First-principles data

| Compound | Space group | Functional | Remark | Undoped electrical conductivity over relaxation time along the a axis at 300 K [×10¹⁸ per Ω m s] | Undoped electrical conductivity over relaxation time along the a axis at 600 K [×10¹⁸ per Ω m s] | Undoped electrical conductivity over relaxation time along the a axis at 900 K [×10¹⁸ per Ω m s] | Intrinsic b-axis conductivity per unit relaxation time (σb/τ) at T = 300 K [×10¹⁸ per Ω m s] | Intrinsic b-axis conductivity per unit relaxation time (σb/τ) at T = 600 K [×10¹⁸ per Ω m s] | Intrinsic b-axis conductivity per unit relaxation time (σb/τ) at T = 900 K [×10¹⁸ per Ω m s] |
|---|---|---|---|---|---|---|---|---|---|
| orthorhombic AgNbS3 | Cmcm | r2SCAN with spin–orbit coupling | The undoped crystal's own electrons and holes change the coefficient by 10 μV/K or more up to 10¹⁹ per cm³ at 300 K, up to 10²⁰ at 600 K and up to 10²⁰ at 900 K, and the second set's often at heavier doping and lower temperature too. Those values hang on the overlap, and on giving electrons and holes the same relaxation time. r2SCAN can close a real gap. HSE06 gives these bands a gap of 0.29 eV | 1.7 | 2.8 | 4.4 | 1.8 | 3.2 | 5.0 |